Calculated properties

* NiIr2Ge4 in #12, (001) surface, 11.1 Å thick film: DFT-PBEsol work function 4.77 eV
* SnHgTl2Te4 in #121, (100) surface, 12.6 Å thick film: mBEEF calculated smallest direct gap 1.063 eV